First-principles data

[r2SCAN] CuIF6 (P3m1): cell volume per atom = 18 Å3/atom
[GFN1-xTB (tight binding)] ZrMo₂SnSe₈ (P2/m), at 4 GPa: cell volume per atom = 19 Å3/atom
[PBEsol] V6Ni3Pt (Amm2), at 8 GPa: cell volume per atom = 12 Å3/atom
[PBEsol] V₂Cr₃Ru (R3̄m): cell volume per atom = 13 Å3/atom